Computed values

Sb on Se's site in CdZn2Se3 in Cc was studied in the study of a defect (r2SCAN+rVV10, against HSE06's band edges, with one trapped carrier's self-interaction removed), where its energy of formation of the defect with the Fermi energy at the gap centre, in the growth limit that favours it equals 1.27 eV.
Within r2SCAN meta-GGA, CaZrP2 in R-3m is found to have a mean atomic volume of 21.3 A^3/atom.
CuZn2GaTe4 in I-42m was studied in DD-r2SCANH with spin-orbit coupling, where its excess of the smallest direct bandgap over the fundamental bandgap at the DD-r2SCANH level equals 0.03 eV.
NbGeSb in P4/nmm (temperature: 1200) was studied in PET-MAD corrected by r2SCAN, where its thermal expansion anisotropy (α_max − α_min along the cell axes) from 300 K to 1200 K in MD with a DFT-corrected potential equals 0.2 ppm/°C.
Within r2SCAN+U, KNa2BaFeTi3Si4O18 in P1 is found to have a calculated min. direct gap of 2.91 eV and a calculated Eg^SOC of 2.91 eV.
Ba2CuSn3 in Fmmm was studied in r2SCAN meta-GGA, where its bulk modulus B equals 42 GPa.
Hg7Cd24TcTe32 in P-43m was studied in r2SCAN+rVV10, where its E_form equals -0.39 eV per atom.
The (101) surface of Sc2CoGa8 in P4/mmm (no spin) was studied in r2SCAN meta-GGA, where its surface formation energy equals 1.25 J m-2.
Within r2SCAN meta-GGA, LiTiIrAl in F-43m is found to have a shear modulus of 73 GPa and a Young's modulus (Y) of 189 GPa.
Interstitial Co in Ta2Ge in Pnma was studied in r2SCAN meta-GGA, where its Co binding energy (one added atom) equals -2.24 eV, its relaxation volume of one Co interstitial equals 13.4 Å3 and its difference in total cell magnetic moment (with minus without one interstitial Co atom) equals 0.34 μB.
the V9Fe3Ga4 (212) surface in Pm was studied in r2SCAN meta-GGA, where its surface formation energy equals 2.23 J m-2.
Sr15Cu8Ir8VO48 in P1 was studied in r2SCAN+U, where its mean atomic volume equals 12.4 A^3/atom.
Ti4Rh3 in R-3 was studied in r2SCAN meta-GGA, where its theoretical density equals 8.01 g cm⁻³, its energy relative to competing phases equals 37 meV atom⁻¹, its cohesive energy (E_coh) equals 5.72 eV per atom and its total DOS at the Fermi energy equals 0.90 per eV per atom.
Within r2SCAN meta-GGA, Ba3WN4 in Pbca is found to have a shear modulus of 21 GPa and a Young's modulus (Y) of 56 GPa.
Tl24PbMg3Cl32 in Pm-3m was studied in HSEsol, where its E_form equals -1.18 eV per atom.
Within r2SCAN meta-GGA, AcNiAl in P213 is found to have an E_form of -0.47 eV per atom.
La3Nb2N6 in I4/mmm was studied in r2SCAN meta-GGA, where its bulk modulus B equals 165 GPa.
Within a search for surface states (r2SCAN+rVV10), MnV2O5 in Cmcm (remark: may differ on a face or cut of like energy) is found to have a calculated combined extension of occupied and unoccupied surface states into the gap of 0.00 eV, a calculated energy by which filled surface states extend into the bandgap of 0.00 eV and a calculated in-gap extent of unoccupied surface states below the bulk CBM of 0.00 eV.
the Li2Ta3N5 (20-1) surface in C2/m was studied in r2SCAN meta-GGA, where its workfunction equals 3.23 eV.
Within r2SCAN+rVV10, the neutral Se vacancy in BaY2Se3 in P-3m1 is found to have a total magnetic moment change ΔM upon vacancy formation of 0.00 μB.
Within r2SCAN+rVV10, the C6O2N4F6 (30-2) surface in P21/c is found to have a surface formation energy of 0.12 J m-2.
pyrite-type ZnSe2 was studied in r2SCAN+rVV10, where its bulk modulus B equals 70 GPa.
Within r2SCAN meta-GGA, NiTe7Se8O32 in P1 (remark: the magnetic order is undecided) is found to have a maximum magnetic moment on an individual atom of 1.65 μB, a Js of 0.03 T and an energy of the lowest non-ferromagnetic order relative to the ferromagnetic state of 0.0 meV per magnetic atom.
Within HSE06 hybrid DFT, KCaAs in P4/nmm is found to have a calculated min. direct gap of 2.26 eV and a calculated Eg^SOC of 2.06 eV.